Calculated properties

W (110), bare, reaction HfCl4 → HfCl3* + Cl* at a full inhibitor layer of 1-hexene (bound by BuCHCH2 → C6H11* + ½ H2; 3.4 per nm²), less one molecule per cell,, 1.48 nm² cell; r²SCAN+rVV10 (remark: the inhibitors move aside, over an unknown barrier); reacting Hf-Cl distance at the transition state: 2.71 Å; reacting Hf-W distance at the transition state: 3.09 Å; reacting Cl-W distance at the transition state: 2.50 Å
bare Ru(0001), reaction HfCl4 → HfCl3* + Cl* at a full inhibitor layer of (dimethylamino)trimethylsilane (bound by SiMe3(NMe2) → SiC5H14N* + ½ H2; 1.9 per nm²), 1.57 nm² cell; r²SCAN+rVV10 (remark: the inhibitors move aside, over an unknown barrier); reacting Hf-Cl distance at the transition state: 3.30 Å; reacting Hf-Ru distance at the transition state: 2.51 Å; reacting Cl-Ru distance at the transition state: 3.26 Å
Cu (111), bare, reaction HfCl4 → HfCl3* + Cl* at a full inhibitor layer of hexafluoroacetylacetone (enol) (bound by Hhfac → C5HO2F6* + ½ H2; 2.7 per nm²), less one molecule per cell,, 1.48 nm² cell; r²SCAN+rVV10 (remark: the inhibitors move aside, over an unknown barrier); reacting Hf-Cl distance at the transition state: 3.20 Å; reacting Cl-Cu distance at the transition state: 2.34 Å
Pt (111), bare, reaction HfCl4 → HfCl3* + Cl* at a full inhibitor layer of 3-hexyne (bound by hexyne → C6H9* + ½ H2; 3.0 per nm²), less one molecule per cell,, 1.67 nm² cell; r²SCAN+rVV10; reacting Hf-Cl distance at the transition state: 3.59 Å; reacting Hf-Pt distance at the transition state: 3.60 Å; reacting Cl-Pt distance at the transition state: 2.39 Å